Calculated properties

We ran r2SCAN+SOC on a substitutional Bi impurity at the Mo site (site 1 of 2) in ZrTaMo<sub>2</sub>S<sub>8</sub> in Pmm2, #25 (1 in 4) (remark: doubtful: it includes the strain energy of another functional's geometry) and found that its substitution energy E<sub>sub</sub> is 4.19 eV.
When a substitutional Cd impurity at the Ca site in CaFePN in P4/nmm, #129 (1 in 8) is calculated with optB88-vdW (remark: doubtful: it includes the strain energy of another functional's geometry), the substitution energy E<sub>sub</sub> is 4.20 eV.
When a substitutional Al impurity at the Ge site (site 3 of 3) in Co<sub>7</sub>NiSiGe<sub>3</sub> in Pm, #6 (1 in 6) is calculated with r²SCAN (remark: doubtful: it includes the strain energy of another functional's geometry), the substitution energy E<sub>sub</sub> is -0.49 eV.
We ran SevenNet-l3i5 (machine-learned potential) on a substitutional Sn impurity at the Ga site in chalcopyrite copper gallium sulfide in I-42d, #122 (1 in 8) and found that its substitution energy E<sub>sub</sub> is 1.30 eV.
When a substitutional Si impurity at the S site in cubic cadmium sulfide in F-43m, #216 (1 in 16) is calculated with LDA (remark: doubtful: it includes the strain energy of another functional's geometry), the substitution energy E<sub>sub</sub> is 4.49 eV.
When a substitutional Gd impurity at the Hf site in CdI2-type hafnium disulfide (1 in 9) is calculated with PET-OMat-S+D3(BJ) (machine-learned potential), the substitution energy E<sub>sub</sub> is 0.47 eV.
When a substitutional Cu impurity at the Mg site in magnesium tetraboride (MgB<sub>4</sub>) in Pnma, #62 (1 in 8) is calculated with LDA (remark: doubtful: it includes the strain energy of another functional's geometry), the substitution energy E<sub>sub</sub> is 1.78 eV.
We ran HSE06 on a substitutional Li impurity at the Zn site in FeZn<sub>2</sub>Al<sub>6</sub> in P31m, #157 (1 in 12) and found that its substitution energy E<sub>sub</sub> is 0.28 eV.
We ran SevenNet-l3i5 (machine-learned potential) on a substitutional S impurity at the O site (site 5 of 8) in MgCdZn<sub>6</sub>O<sub>8</sub> in Pm, #6 (1 in 16) and found that its substitution energy E<sub>sub</sub> is 1.88 eV.
When a substitutional Si impurity at the As site in Bi<sub>4</sub>As<sub>2</sub>Se<sub>3</sub> in P-3m1, #164 (1 in 8) is calculated with r2SCAN+D3(BJ) (remark: doubtful), the substitution energy E<sub>sub</sub> is 1.53 eV.
When a substitutional Pb impurity at the Sn site (site 1 of 2) in La<sub>8</sub>Sn<sub>5</sub>P in I-4, #82 (1 in 10) is calculated with HSE06, the substitution energy E<sub>sub</sub> is 0.24 eV.
We ran HSE06 on a substitutional Ce impurity at the Re site in ReSTe in I-4m2, #119 (1 in 8) (remark: doubtful: it includes the strain energy of another functional's geometry) and found that its substitution energy E<sub>sub</sub> is -1.67 eV.
When a substitutional Ti impurity at the Zr site in Hf<sub>2</sub>Zr<sub>2</sub>Al<sub>3</sub> in P6/mmm, #191 (1 in 12) is calculated with r²SCAN, the substitution energy E<sub>sub</sub> is 0.55 eV.
We ran MACE-MPA-0 (machine-learned potential) on a substitutional As impurity at the O site (4-fold site) in bridgmanite (magnesium metasilicate) (1 in 24) and found that its substitution energy E<sub>sub</sub> is 10.84 eV.
We ran r²SCAN on a substitutional F impurity at the O site (site 1 of 8) in HfNb<sub>2</sub>TiO<sub>8</sub> in Pm, #6 (1 in 16) and found that its substitution energy E<sub>sub</sub> is 0.93 eV.
When I substituting for Se in La4PtSeS2 in P2/m (1 in 4) is calculated with optB88-vdW (remark: doubtful: it includes the strain energy of another functional's geometry), the substitution energy E<sub>sub</sub> is 1.63 eV.